Calculated properties

r²SCAN predicts that CuZn₄S₄Cl (space group P2₁3, No. 198) has an energy of formation of -0.88 eV/atom.